Calculated properties

[PBEsol ΔSCF on r2SCAN+rVV10 geometries] bare Co(0001), surface Co atom (bonded to H and 9 Co; level with the adsorbate-free surface's top heavy atom; one of 3 alike) beside the adsorbed product of the step SiHMe3 → SiMe3* + H*, coverage 1.19 per nm² (remark: its lab check passed, but had no case like this; the product may have lower forms; about the mean of a spin-split line): core-level Co 2p3/2 binding-energy shift (relative to the substrate's own line) = -0.13 eV